Pd3ZnIr4La4 (P2/m) / DFT-r2SCAN / avg. distance from Pd to its 6 NNs: 2.739 Å / avg. distance from Zn to its 6 NNs: 2.646 Å
Ga3Mn3Pt2PdBa3 (Cm) / DFT-r2SCAN / avg. distance from Pd to its 6 NNs: 2.638 Å / avg. distance from Pt to its 6 NNs: 2.634 Å